DFT results

Task: estimate the rev-vdW-DF2 result for the reaction Rh(CH2CHCH2)(CO)2* + H* → Rh(CO)2* + CH3CHCH2* on Rh(111) precovered with 9.9 H per nm² (1.01 nm² cell) (remark: the saddle has no imaginary mode on a rigid slab; the barrier may be too low, as DFT didn't follow the whole path; DFT didn't follow the whole path; the saddle is mainly another motion than the bond's breaking).
Answer: Rh–C distance in the transition state, breaking bond 3.03 Å, TS C···H distance (bond formation) 1.10 Å, q_Bader(ads) at the TS -0.14 e and ZPE correction to the forward barrier 0.07 eV